Simulation summary

According to RPBE//rev-vdW-DF2, the elementary step HCOOH* → HCO* + OH* over Rh(111) in the presence of 3.0 preadsorbed PF3 species per nm² (1.01 nm² cell) (remark: the barrier may be too high, as the path starts above the reactants' lowest state) has a reaction barrier measured from the adsorbed reactant of 0.92 eV and a reverse activation energy relative to the separately adsorbed products of 0.49 eV.